First-principles data

Q: What does PBEsol on HSE06 geometries give for interstitial titanium in monoclinic hafnium dioxide (P21/c) (charge +1, spin 1/2, about Ci symmetry)?
A: The spin population summed over all Hf atoms is 0.17 electrons, the spin population summed over all O atoms is 0.25 electrons and the spin population summed over all Ti atoms is 0.58 electrons.

Q: What does HSE give for the complex formed by nitrogen on the oxygen site and an oxygen vacancy defect in zircon-type hafnium orthosilicate (charge +2, spin 1/2, about Cs symmetry)?
A: The spin population summed over all Hf atoms is -0.02 electrons, the spin population summed over all N atoms is 0.87 electrons, the spin population summed over all O atoms is 0.13 electrons and the spin population summed over all Si atoms is 0.01 electrons.